Simulation summary

Crystal, Case, Theory, Remark, Result
wurtzite ZnO with Cd on 25% of the cation sites, "(0001) film at -3% biaxial strain, one quasi-random Zn36Cd12O48 cell", r2SCAN+rVV10, -, mean net Bader charge of Zn 1.28 e; mean net Bader charge of Cd 1.21 e; mean net Bader charge of O -1.27 e
zinc blende Zn0.67Mg0.33O with La on 4.17% of the cation sites and compensating vacancies on 2.08% of the cation sites, "stress-free, one quasi-random Zn29Mg16La2O48 cell", r2SCAN+rVV10, -, mean net Bader charge of Zn 1.26 e; mean net Bader charge of Mg 1.73 e; mean net Bader charge of La 2.07 e; mean net Bader charge of O -1.43 e
wurtzite ZnS with Cd on 50% of the cation sites, "stress-free, one quasi-random Zn24Cd24S48 cell", r2SCAN+rVV10, -, mean net Bader charge of Zn 0.98 e; mean net Bader charge of Cd 0.93 e; mean net Bader charge of S -0.96 e
wz-ZnS with a cation-site Cd concentration of 41.7%, "stress-free, one quasi-random Zn28Cd20S48 cell", r2SCAN+rVV10, -, mean net Bader charge of Zn 0.98 e; mean net Bader charge of Cd 0.93 e; mean net Bader charge of S -0.96 e
zinc-blende-type ZnO alloyed with Mn at a cation fraction of 16.7%, "stress-free, one quasi-random Zn40Mn8O48 cell", r2SCAN+rVV10, an electronic state is unsure, mean net Bader charge of Zn 1.28 e; mean net Bader charge of Mn 1.43 e; mean net Bader charge of O -1.30 e